Calculated properties

crystal; space group; case; method; remark; result
orthorhombic TaFe₂As₃; Pmn2₁; -; r2SCAN+rVV10; -; magnetization M 0.00 Bohr magnetons per atom
CuZnCoFeS4; P21; -; r2SCAN+rVV10; -; formation enthalpy -0.55 eV/atom
Ca3TeSe2; Fddd; -; r²SCAN; -; "calculated density 3.98 g/cm3; E_hull (compound itself excluded from the hull) 22 meV/atom; cohesive energy 4.43 eV/atom"
FeNi4Ga6; Immm; -; r²SCAN; -; volume 12.7 Å3/atom
tetragonal Heusler Rh₂FeSb; -; -; the RPA on formation and cohesion (on r2SCAN's orbitals); -; "cohesive energy in the random-phase approximation 4.87 eV/atom; E_f (RPA) -0.31 eV/atom"
orthorhombic ordered AgGa₀.₅Al₀.₅O₂; Pbcn; -; r²SCAN; -; calculated band gap 1.56 eV
orthorhombic Co₂Sn₂Ge; Cmcm; -; r²SCAN; the magnetic order is undecided; magnetization M 0.00 Bohr magnetons per atom
monoclinic Au₂RuO₆; C2/m; -; r²SCAN; -; volume 14.5 Å3/atom
tetragonal ordered Ta₀.₅Nb₀.₅Mn₂Sn; P4/mmm; (112) surface; r²SCAN; -; work function 4.44 eV
CaTiO2; R-3m; double counting: following, bands: r2scan, kelvin: 600; r2SCAN+DMFT at 600 K; -; fraction of states at the poorer edge of the gap from a single magnetic species in dynamical mean-field theory 0.00 %
rhombohedral RhSCl; R3̄m; -; r²SCAN; -; magnetization M 0.00 Bohr magnetons per atom
triclinic SrCuC; P1; -; r²SCAN; -; volume 17.9 Å3/atom
orthorhombic BaCoN; Pbcm; -; r²SCAN; -; magnetization M 0.00 Bohr magnetons per atom
K2NiF4-type Sr₂VO₄; -; -; r2SCAN+U; -; "rigidity modulus 74 GPa; elastic modulus 186 GPa"
monoclinic Zr₃O₇; P2₁/c; -; r2SCAN+rVV10; -; formation enthalpy -3.36 eV/atom
monoclinic Mg₂SnMoSe₆; P2₁/m; -; r2SCAN+rVV10; -; "calculated density 5.41 g/cm3; E_hull (compound itself excluded from the hull) 88 meV/atom; cohesive energy 3.79 eV/atom; electronic density of states at the Fermi level N(EF) 0.21 per eV per atom"